{"compound": "KFeAlF6", "space_group": "C2/c", "method": "r2SCAN+U", "Vzz at the Al nucleus [×10²¹ V/m²]": 0.27, "ηQ(Al)": 0.22, "Al quadrupolar coupling magnitude [MHz]": 0.966, "highest Al NQR frequency [MHz]": 0.287}
{"compound": "Sr₄CaYCu₄Co₂O₁₄", "space_group": "C2/m", "method": "r2SCAN+U", "Co quadrupolar coupling magnitude [MHz]": 53.9, "highest Co NQR frequency [MHz]": 10.9}
{"compound": "BiGa₂BO₆", "space_group": "C2/c", "method": "DFT-r2SCAN", "density ρ [g/cc]": 6.26}
{"compound": "La₃Ni₂IrZn₃", "space_group": "P6̄2m", "method": "DFT-r2SCAN", "average Bader charge of La [e]": 1.29, "average Bader charge of Ni [e]": -1.04, "average Bader charge of Ir [e]": -1.43, "average Bader charge of Zn [e]": -0.12}
{"compound": "Sc8N5", "space_group": "R-3m", "method": "DFT-r2SCAN", "modulus of elasticity in shear [GPa]": 69.4, "E-modulus [GPa]": 175, "Poisson ratio": 0.26, "density ρ [g/cc]": 3.77, "B [GPa]": 121, "A^U": 2.0}
{"compound": "LaPdGaAl2", "space_group": "Imm2", "method": "DFT-r2SCAN", "optical dielectric constant (real part, 633 nm)": -7.3, "optical dielectric constant (imaginary part, 633 nm)": 19}
{"compound": "Nb2Fe3Pt4", "space_group": "C2/m", "method": "DFT-r2SCAN", "enthalpy of formation [eV/atom]": -0.45}
{"compound": "LaAuPb", "space_group": "P63/mmc", "method": "DFT-r2SCAN", "Vzz at the La nucleus [×10²¹ V/m²]": 1.60, "ηQ(La)": 0.00, "La quadrupolar coupling magnitude [MHz]": 7.98, "highest La NQR frequency [MHz]": 1.71, "Vzz at the Pb nucleus [×10²¹ V/m²]": -21.3, "ηQ(Pb)": 0.00}
{"compound": "La2Mg16Zn", "space_group": "R3m", "method": "DFT-r2SCAN", "calculated VBM–CBM gap [eV]": 0.00}
{"compound": "SrAuGa₄", "space_group": "Cmcm", "method": "DFT-r2SCAN", "450 nm reflectance [%]": 67, "550 nm reflectance [%]": 71, "633 nm reflectance [%]": 70, "650 nm reflectance [%]": 70}
{"compound": "CmSiBO₅", "space_group": "P3₁", "method": "DFT-r2SCAN", "⟨V_Bader⟩(Cm) [Å^3]": 16.7, "average atomic basin volume of silicon from Bader analysis [Å^3]": 2.8, "average atomic basin volume of boron from Bader analysis [Å^3]": 1.1, "average atomic basin volume of oxygen from Bader analysis [Å^3]": 13.6}
{"compound": "Ba₃Pd₇B₂", "space_group": "R3̄m", "method": "DFT-r2SCAN", "450 nm reflectance [%]": 45, "550 nm reflectance [%]": 42, "633 nm reflectance [%]": 45, "650 nm reflectance [%]": 45}